Q: What does SOGGA give for monoclinic Ni4CdSb (C2/m, No. 12)?
A: The formation energy is -0.02 eV/atom.

Q: What does AM05 give for rhombohedral ZnPbPAs (R3m, No. 160)?
A: The formation energy is 0.05 eV/atom.